Calculated properties

tetragonal Co<sub>2</sub>CrW in No. 123 by r²SCAN with spin–orbit coupling => magnetocrystalline anisotropy constant -0.45 MJ/m³, magnetocrystalline anisotropy (MCA) -0.13 meV per magnetic atom
hexagonal GaFeTi in No. 189 by r²SCAN with spin–orbit coupling => magnetocrystalline anisotropy constant 0.46 MJ/m³, magnetocrystalline anisotropy (MCA) 0.12 meV per magnetic atom